Calculated properties

Crystal & Symmetry & System & Functional & d$_{max}$ from Hg to its first coordination shell [Å] & Perpendicular strain ε$_⊥$ along the (100) normal [%] \\
\hline
Mg2Cd2HgTe5 & Imm2 & -1.6% biaxial strain in the (100) plane & r²SCAN & 2.840 & 1.497 \\